a-In–Ga–Zn–O with cation ratio In:Ga:Zn = 1:1:2, Zn atom (bonded to 4 O; 2.52 Å from the defect) at interstitial H (charge -1; as a hydroxyl; nearest metals Zn at 2.4 Å, Zn at 2.4 Å, Zn at 2.5 Å, Zn at 2.8 Å and In at 2.9 Å) by r2SCAN (remark: not checked against measurements; a learned potential made the glass; it may ionize in a larger cell; metals trap two of the electrons, and in HSE06 such forms are almost never as stable as charge +1; includes a lasting rearrangement of the glass; without the cell's charged background, about 0.2 eV higher per unit of positive charge; with the core hole its sign may differ) -> initial-state Zn 1s core-level binding energy shift relative to the Zn average in the defect-free film 0.50 eV, Zn 1s BE shift (initial state only, same atom, defective minus pristine) 0.48 eV
Ru (ruthenium) in Fm-3m, #225, in shear on (110) along [1-10], other stresses relaxed by r2SCAN -> frequency of the softest non-translational phonon mode in a small supercell under 7% shear strain (negative values denote imaginary modes) 2.83 THz, frequency of the softest non-translational phonon mode in a small supercell under 10.5% shear strain (negative values denote imaginary modes) 1.14 THz
hexagonal gallium nitride, Ge(Ga)-V(Ga) pair, net spin 2 μB at charge 0 and 1 μB at charge -1 by r2SCAN (remark: such energies were too low in their lab check) -> E_em for electron capture at q = 0 (vertical, if radiative) 0.99 eV, optical ionization energy (vertical) for electron detrapping from charge -1 1.73 eV, E_em for hole capture at q = -1 (vertical, if radiative) 0.64 eV, optical ionization energy (vertical) for hole detrapping from charge 0 1.38 eV
WC (tungsten carbide) in P-6m2, #187, vacancy-assisted zinc migration, on C's site, paired with a vacancy of C, rich limits set by the pure elements or spontaneous vacancies, ignoring other compounds by optB86b-vdW on r2SCAN geometries (remark: the same calculation in r2SCAN missed its lab check; diffusion in real samples may be far faster) -> diffusion activation energy at the equilibrium vacancy concentration under W-rich conditions 4.56 eV, diffusion activation energy at the equilibrium vacancy concentration under C-rich conditions 5.05 eV
wurtzite aluminum nitride, Li(Al)-H(i) pair, charge +1, spin 1, about Cs symmetry, nucleus: Al with 4 N at 1.86 to 1.94 Å and 1 Li at 2.54 Å, 1.94 Å from the atom with the most spin, mean of 2 alike by HSE06 (remark: the ground state is unsure; the isotropic part lacks core polarization) -> ²⁷Al isotropic hyperfine coupling constant -12.0 MHz, ²⁷Al dipolar hyperfine coupling b (A_∥ = a_iso + 2b) 0.96 MHz
amorphous In2O3, In atom (neighbours O at 2.04, 2.10, 2.10 and 2.32 Å; nearest metal In at 3.16 Å; 1.62 Å from the defect) at an O vacancy with one H 3.3 Å away (charge 0; as H on metal; the missing O was bonded to 3 In; the metals nearest to the vacant site are In at 1.6 Å, In at 2.1 Å, In at 2.4 Å, In at 3.1 Å and In at 3.8 Å) by LAK on r2SCAN geometries (remark: a learned potential made the glass; this form is never the stable one in HSE06) -> local s spin magnetization inside the PAW sphere 0.044 electrons, on-site p spin magnetisation within the PAW radius 0.045 electrons, d component of the site-projected spin magnetisation (PAW sphere) 0.010 electrons
a-In–Ga–Zn–O with cation ratio In:Ga:Zn = 4:1:1, In atom (bonded to 6 O at 2.08 to 2.23 Å), defect-free, quenched sample 5 by r2SCAN with semicore states (remark: such values missed their lab check, which had only other elements; a learned potential made the glass) -> ¹¹⁵In quadrupolar coupling constant C_Q 183 MHz
the reaction Mo(cyclo[CCHCHCHCH])(Cp)* → Mo(Cp)* + cyclo[CCHCHCHCH]* on Mo/Si-terminated tetragonal MoSi2(110) by harmonic transition-state theory on optB88-vdW//rev-vdW-DF2 (remark: the same calculation in rev-vdW-DF2 missed its lab check on barriers; the saddle has no imaginary mode on a rigid slab) -> log10(k_rev/s⁻¹) at 300 °C, per site at unit coverages 8.2
indium zinc oxide (amorphous, 5 In per 1 Zn), O atom (bonded to 2 In and 1 Zn; to 3 In without the defect; 1.69 Å from the defect) at interstitial H (charge -1; as a hydroxyl; nearest metals Zn at 2.2 Å, In at 2.3 Å, In at 2.6 Å, In at 2.8 Å and In at 3.4 Å) by HSE06 on r2SCAN geometries (remark: such values missed their lab check; a learned potential made the glass; it may ionize in a larger cell; metals trap two of the electrons, and in HSE06 such forms are almost never as stable as charge +1) -> NQCC C_Q for ¹⁷O 4.27 MHz
reaction Hf(CH3O)(MeCp)2(CH2)* → Hf(CH3O)(MeCp)2* + CH2* on Si-terminated HfSi(210) (axes b < c < a) by RPBE//rev-vdW-DF2 (remark: this method puts whole depositions too far uphill) -> reaction energy relative to isolated adsorbed species, without coadsorbate interactions -0.06 eV
dissociative ionization of gaseous TeH(NiPr2) into Te(NiPr2) + H⁺ + 2 e⁻ by electron impact by ωB97M-V//ωB97X-D3(BJ) (remark: not checked against measurements) -> thermochemical onset at 0 K 15.89 eV
HfSi2 in Cmcm, free-standing 1.3 nm diameter [100] nanowire, 30 atoms per repeat, as Hf10Si20 by r2SCAN (remark: this method missed its lab check on elements' work functions; partly reconstructed from the ideal cut) -> WF 4.36 eV
amorphous In-Ga oxide (In:Ga = 1:1), O atom (bonded to 3 In and 1 Ga; 2.49 Å from the defect) at an O vacancy holding one H (charge -1; as H on metal; the missing O was bonded to 3 In and 1 Ga; nearest metals In at 1.6 Å, Ga at 1.7 Å, In at 2.4 Å, In at 2.4 Å and Ga at 3.6 Å) by LAK on r2SCAN geometries (remark: such values missed their lab check; a learned potential made the glass; metals trap two of the electrons, and in HSE06 such forms are almost never as stable as charge +1; the sign means little, as η is near 1) -> NQCC C_Q for ¹⁷O -3.19 MHz
CoSi2 in Fm-3m, H trapped at a vacancy of Si, H next to 1 Si and 2 Co by r2SCAN -> closest H-Si contact 1.70 Å, closest H-Co contact 1.73 Å, d(H–V_Si) with the vacancy at the nearest ideal Si site 1.06 Å
adsorbate-free Cu (100) facet, N atom (in C2H6N; bonded to 2 C, and to 2 Cu of the surface) of the adsorbed product of the step Ti(NMe2)4 → Ti(NMe2)3* + NMe2*, coverage 0.99 per nm² by r2SCAN ΔSCF on r2SCAN+rVV10 geometries (remark: not checked against measurements; the product may have lower forms) -> N 1s BE shift vs. N bonded to 2 C and Ti in Ti(NMe2)4(g) (adsorbate-free surface WF added) -0.43 eV, initial-state part of the N 1s shift (relative to N bonded to 2 C and Ti in gaseous Ti(NMe2)4, after adding the adsorbate-free surface's work function) 1.81 eV, final-state (screening) part of the N 1s shift (relative to N bonded to 2 C and Ti in gaseous Ti(NMe2)4, after adding the adsorbate-free surface's work function) -2.24 eV
β-Si3N4(0001) with 6.0 NH2 and 6.0 NH per nm², reaction N-H* + MnCp2 → N-Mn(C5H5)* + CpH (first ligand exchange), 1.50 nm² cell by HSE06-D3(BJ)//r2SCAN+rVV10 (remark: r2SCAN+rVV10 missed its lab check on barriers) -> barrier height referenced to the adsorbed state 1.33 eV, ΔE_TS with reactants at infinite separation as reference 0.29 eV, E_a,rev (from adsorbed products) 0.33 eV, overall activation energy, largest rise from any state to a later one, with desorption included 1.33 eV
a-In–Ga–Zn–O with cation ratio In:Ga:Zn = 1:4:1, O atom (bonded to 1 Ga and 3 Zn; to 1 Ga and 2 Zn without the defect; 2.66 Å from the defect) at an O vacancy holding two H (charge +2; as one H on metal and a hydroxyl; the missing O was bonded to 1 In, 1 Ga and 1 Zn; nearest metals Ga at 2.1 Å, Zn at 2.2 Å, In at 2.7 Å, Ga at 2.8 Å and Zn at 3.1 Å) by LAK on r2SCAN geometries (remark: such values missed their lab check; a learned potential made the glass) -> NQCC C_Q for ¹⁷O -2.59 MHz
Cl atom on the mixed Al/Rh-terminated RhAl(110) surface bearing 6.9 Al(CH3)/nm², 1.01 nm² cell by rev-vdW-DF2 (remark: the layer rearranges into a higher form than its reference, and a lower one may exist) -> adsorbate net charge from Bader charge analysis -0.83 e, adsorption-induced work function shift Δφ 0.48 eV, largest harmonic frequency of the adsorbed species 250 cm^-1
fluorinated monoclinic HfO2(-111), with 18.3 F per nm², ligand transfer F* + Al(CH3)3 → CH3* + AlF(CH3)2, which hands CH3 to a top Hf atom (originally bonded to 5 F and 3 O; already with 1 CH3 in place of as many F), 1.31 nm² cell by r2SCAN+rVV10 (remark: a surface atom is also pulled from its site; the product has a lower form; the starting surface has a lower form; the surface is metastable, as it has a lower form) -> zero-point contribution to the reaction energy with reactants and products both at infinite separation 0.00 eV
α-quartz silica, Mg(Si)-Li(i) pair, in its lowest form at each charge by HSE06 (remark: the supercell may bias an open shell's anisotropy; not checked against measurements) -> (0/-1) charge transition level above the VBM at -1.5% hydrostatic volume change 2.000 eV, (0/-1) charge transition level above the VBM at +1.5% hydrostatic volume change 2.000 eV, (0/-1) charge transition level above the VBM at -2% biaxial strain in the (001) plane 2.025 eV, (0/-1) charge transition level above the VBM at +2% biaxial strain in the (001) plane 2.000 eV, CTL (0/-1) from the valence band edge at -1% strain, [100] uniaxial loading, most favourable orientation 2.001 eV, CTL (0/-1) from the valence band edge at +1% strain, [100] uniaxial loading, most favourable orientation 1.988 eV
interstitial O close to the interfaces between SiO2 and both polar basal faces of 4H-SiC (model 3), 5.6 Å into the 4H-SiC from interface 1, the Si face, (0001), of 4H-SiC against SiO2, bonded to 1 C + 2 Si at charge +2, bonded to 4 Si at charge -2 by TASK (remark: one site in one model; one charge is only metastable; its depth differs with its charge; the same calculation in HSE06 missed its lab check) -> (+2/+1) charge transition level above the VBM of 4H-SiC -0.47 eV
a-In–Ga–Zn–O with cation ratio In:Ga:Zn = 1:2:1, Ga atom (bonded to 4 O at 1.81 to 1.88 Å) (the highest in coupling of 3 such), defect-free, quenched sample 6 by r2SCAN with semicore states (remark: such values missed their lab check; a learned potential made the glass) -> C_Q (e²qQ/h) of ⁷¹Ga 22.7 MHz
In diffusion along the Rh(111)/O-terminated α-quartz SiO2(0001) coincidence interface, matched at 13:4 surface cells, rotated by 13.9°, SiO2 strained by -1.5% and -1.5% by RPBE (remark: the same calculation in r2SCAN missed its lab check; an idealized interface; metastable, as the host can rebuild around the defect; may depend on the cell's width) -> migration activation energy E_m of interstitial(cy) In parallel to [-101] 1.27 eV, migration activation energy E_m of interstitial(cy) In parallel to [1-21] 1.27 eV
elementary step AlH(CH3)2* → AlH(CH3)* + CH3* on NiAl(110) (Al/Ni termination) precovered with 7.5 CH3 per nm², 0.94 nm² cell by rev-vdW-DF2 (remark: the barrier may be far too high, as the path may not begin at the reactant's lowest pose; counts from the reactant's rearranged layer; the top may be too high, as its layer is in a higher form than the reactant's) -> Al–C distance in the transition state, breaking bond 2.57 Å, imaginary frequency of the transition state (magnitude, rigid slab) 131 cm^-1, q_Bader(ads) at the TS 0.02 e, zero-point energy correction to the forward activation energy -0.05 eV